Computed values

crystal	system	theory	remark	result
aluminum nitride (AlN)	N–Si defect pair (N$_{\mathrm{i}}$–Si$_{\mathrm{Al}}$), charge -1, spin 1/2, about C1 symmetry, nucleus: N with 3 Al at 1.84 to 1.95 Å and 1 Si at 1.85 Å, 1.85 Å from the atom with the most spin	PBEsol on HSE06 geometries	this charge is never the stable one	isotropic part of the nitrogen-14 hyperfine tensor 32.5 MHz; dipolar hyperfine coupling T of ¹⁴N (A∥ = A$_{iso}$ + 2T) 2.48 MHz; spin density integrated over the atom's Voronoi cell 0.065 electrons
gallium nitride (GaN)	interstitial Mo (Mo$_{\mathrm{i}}$), charge +1, spin 1/2, about C3v symmetry, nucleus: N with 4 Ga at 1.92 to 2.20 Å and 1 Mo at 2.25 Å, 2.25 Å from the atom with the most spin, mean of 3 alike	HSE06	-	isotropic part of the nitrogen-14 hyperfine tensor 1.30 MHz; dipolar hyperfine coupling T of ¹⁴N (A∥ = A$_{iso}$ + 2T) 2.20 MHz; quadrupolar coupling constant C$_{Q}$ for nitrogen-14 0.68 MHz; η$_{Q}$ 0.16; spin density integrated over the atom's Voronoi cell 0.046 electrons; N$_{s}$↑ − N$_{s}$↓ in the atom's PAW sphere 0.001 electrons